- BiRuO<sub>3</sub> (R3c, No. 161): LDA electronic density of states near the Fermi level (within about 0.2 eV) 0.625 states/eV per atom
- Hf<sub>3</sub>WC<sub>4</sub> (Pm-3m, No. 221): revPBE electronic density of states near the Fermi level (within about 0.2 eV) 0.291 states/eV per atom
- A15 Ta<sub>3</sub>Ge: PBE electronic density of states near the Fermi level (within about 0.2 eV) 1.085 states/eV per atom
- PbHf<sub>4</sub>C<sub>3</sub>Ge<sub>2</sub> (R3m, No. 160), at 6 GPa: rev-vdW-DF2 electronic density of states near the Fermi level (within about 0.2 eV) 0.430 states/eV per atom
- V<sub>2</sub>CO (P-6m2, No. 187): MS2 electronic density of states near the Fermi level (within about 0.2 eV) 0.355 states/eV per atom, mean carrier speed at the Fermi energy 2.615 10⁵ m/s
- HfZrN<sub>2</sub> (P4/mmm, No. 123), -1% uniaxial strain along [100]: rev-vdW-DF2 electronic density of states near the Fermi level (within about 0.2 eV) 0.309 states/eV per atom, mean carrier speed at the Fermi energy 10.11 10⁵ m/s, energy relative to the unstrained structure 1.259 meV/atom, σ (uniaxial, tension positive) -3.496 GPa
- AlBP2 (P-3m1), at 2 GPa: r2SCAN electronic density of states near the Fermi level (within about 0.2 eV) 0.279 states/eV per atom
- Cs<sub>2</sub>HgBiCl<sub>6</sub> (P4/mmm, No. 123): r2SCAN electronic density of states near the Fermi level (within about 0.2 eV) 0.196 states/eV per atom